First-principles data

Compound	Symmetry	System	Theory	Remark	Result
AlN	-	iron substituting for aluminum (Fe<sub>Al</sub>), net spin moment: 5 μB for charge 0, 4 μB for charge -1	HISS	such values missed their lab check	emission width at 0 K (electron capture at charge 0) 0.62 eV; emission width at 0 K (hole capture at charge -1) 0.62 eV
ordered Hf<sub>0.5</sub>Zr<sub>0.5</sub>O<sub>2</sub>	Pc	silicon substituting for hafnium (Si<sub>Hf</sub>), μ<sub>tot</sub>(q = 0) = 0 μB, μ<sub>tot</sub>(q = -1) = 1 μB, q = 0 in a metastable atomic configuration	DD-r2SCAN	the host also self-traps holes; such values missed their lab check	emission width at 0 K (hole capture at charge -1) 0.47 eV
4H-CSi	P6<sub>3</sub>mc	nitrogen–vacancy defect pair (N<sub>C</sub>–V<sub>C</sub>), C h site and C k site, spin polarization 0 μB at q=+1, 1 μB at q=0, metastable atomic arrangement at q=0	HISS	such values missed their lab check	emission width at 0 K (electron capture at charge +1) 0.34 eV; emission width at 0 K (hole capture at charge 0) 0.40 eV
monoclinic HfO2	P21/c	N on O's site next to N on O's site, on the O site with 4 Hf neighbours at a mean 2.20 Å and the O site with 4 Hf neighbours at a mean 2.20 Å, net spin 1 μB at charge -1 and 0 μB at charge -2, in a metastable form at charge -2	HISS	one charge is never the lowest (negative U); the pair isn't bound at some charges; such values missed their lab check	emission width at 0 K (electron capture at charge -1) 0.55 eV